{"compound": "Bi-doped InSb (F-43m, 2.3×10²⁰ cm⁻³, 1.56% of Sb sites substituted)", "system": "ordered doping with neutral centers, lattice parameters constrained to undoped r2SCAN+rVV10 values, excluding spin-orbit coupling", "method": "TASK on r2SCAN geometries", "remark": "not checked against measurements", "host-band free-carrier count per dopant": 0.00}
{"compound": "As dangling bond (backed by two Ga) with added SH near the interface of Al2O3 on As-terminated GaAs(001)", "system": "distance from interface 1 0.7 Å, within GaAs, upper (001) face ending in As and adjoining Al2O3", "method": "HSE", "remark": "one site in one model; the site was built around H, so may be tight; a lower structure may be missing; the passivant doesn't stay bonded at the defect; the defect moves or rebonds away from this site; not checked against measurements", "passivation reaction energy (negative if exothermic) exchanging atoms with orthorhombic S8 and H2 molecules (Fermi level at mid-gap of GaAs) [eV]": -0.76, "ΔEr of passivation by H2S releasing 1/2 H2 (ΔEr < 0 exothermic), EF = midgap of GaAs [eV]": -0.34}
{"compound": "a rearranged form of bare C54-TiSi2(001), after adsorbing 15.3 Br per nm²", "system": "1.57 nm² cell", "method": "r2SCAN+rVV10", "remark": "a lower structure may exist; a rebuilt layer, which a real surface needn't reach; from a provisional projection; r2SCAN+rVV10's magnetism here may be an artefact", "⟨ICOHP⟩ of intact Si–Si back bonds prior to surface modification (lifted surface Si bearing 2 added Br) [eV]": -5.11, "⟨ICOHP⟩ of intact backbonds to Si after modification (lifted surface Si bound to 2 added Br) [eV]": -5.17}
{"compound": "amorphous HfO2 with 6.7 OH per nm², then modified (OH replaced by Cl: 6.7 per nm²)", "system": "recoil ejection of HfCl from the surface, kick along the outward normal to the group HfCl as a whole, which has 2 Hf-O and 3 Hf-Cl bonds to the surface and whose Hf lies 2.37 Å below the highest atom, 1.19 nm² cell at 0 K", "method": "r²SCAN", "remark": "not checked against measurements; a learned potential made the glass", "neutral HfCl removal energy at frozen geometry [eV]": 17.80}
{"compound": "association complex formed by InCl3 and Ga(CH3)3 in the gas phase before they exchange ligands to yield In(CH3)Cl2 and Ga(CH3)2Cl", "system": "spin-zero state", "method": "ωB97M-V//ωB97X-D3(BJ)", "remark": "not checked against measurements", "relative enthalpy ΔH at 298 K (isolated reactants taken as zero) [kJ/mol]": -42.4}
{"compound": "RhF6 adsorbed on Rh(111) precovered with 6.0 CH3 per nm²", "system": "1.01 nm² cell", "method": "rev-vdW-DF2", "remark": "this method missed its lab check on clean surfaces; the search may have missed a lower arrangement of the layer", "binding energy to the surface (negative if bound) [eV]": -4.90, "change in adsorption energy relative to the clean surface (positive = weaker binding) [eV]": -0.82}
{"compound": "(001)-oriented monoclinic HfO2 between (001)-oriented TaN electrodes", "system": "O atom (bonded to 2 Hf at 1.90 to 1.95 Å with an angle of 140°; 2.5 Å from the defect's centre; 2.7 Å into the monoclinic HfO2(001) from the electrode's outer plane) at an O vacancy (1.9 Å into the monoclinic HfO2(001) from the electrode's outer plane) in a stack", "method": "LAK ΔSCF on r2SCAN geometries", "remark": "atoms' shifts narrowly missed their lab check; one small model of the interface; the stack has a lower, rebuilt form; atoms move off their sites; the shift's zero is unsure by a few tenths of an eV", "O 1s binding energy minus its mean over atoms 3 to 5.5 Å from the metal in monoclinic HfO2(001) without the defect [eV]": -1.10}
{"compound": "Aurivillius-phase SrBi2Ta2O9", "space_group": "Cmc21", "system": "interstitial Pt", "method": "r2SCAN with HSE06 band edges", "remark": "a lower state may be missing; the carriers may be the host's own; a charge may not be stable; a further charge may be stable", "most positive thermodynamically stable charge state [e]": 5}
{"compound": "amorphous In-Zn oxide (In:Zn = 1:1)", "system": "interstitial H (charge -1)", "method": "r²SCAN", "remark": "not checked against measurements; a learned potential made the glass; without the cell's charged background, about 0.2 eV higher per unit of positive charge; with the core hole its sign may differ; some sites may ionize in a larger cell; some sites aren't minima in HSE06; some sites include a lasting rearrangement of the glass; most sites probably have a lower form", "initial-state ΔEB(O 1s) (mean for the defect's O neighbors within 4 Å, referenced to the same atoms in the defect-free cell, averaged over 29 sites) [eV]": -0.09, "initial-state O 1s ⟨EB(with defect) − EB(without defect)⟩ over the same O atoms within 4 Å of the defect (minimum of 29 sites) [eV]": -0.20, "initial-state O 1s binding energy shift (averaged over O atoms within 4 Å of the defect, relative to the same atoms in the defect-free structure, maximum of 29 sites) [eV]": 0.11}
{"compound": "dissociation of adsorbed Si2Cl6 into SiCl2SiCl3* and Cl* on Si-terminated TaSi2(10-12) bearing 2.6 N(CH3)2 per nm²", "system": "slab cell with a surface area of 1.53 nm²", "method": "harmonic transition-state theory on RPBE//rev-vdW-DF2", "remark": "may be too fast, as any rise to the separated fragments isn't counted", "log10 of the reactive sticking coefficient at 300 °C, neglecting site blocking by the layer": -18.6}
{"compound": "O adatom on Ni-terminated δ-Ni2Si(100) (b < a < c setting) with 15.3 Si nm⁻² preadsorbed", "system": "slab cell with a surface area of 1.05 nm²", "method": "rev-vdW-DF2", "nearest-neighbour O_ads–Si_surf distance [Å]": 1.69}
{"compound": "splitting of chemisorbed AlH3Cl into adsorbed AlH3 and a chlorine adatom on Al-terminated NiAl(100)", "method": "rev-vdW-DF2", "aluminum-chlorine distance in the activated complex (bond being broken) [Å]": 3.17, "magnitude of the imaginary frequency at the transition state in the rigid-slab approximation [1/cm]": 65, "net adsorbate charge at the transition state from Bader analysis [e]": -1.85, "zero-point energy correction to the forward activation energy [eV]": -0.03}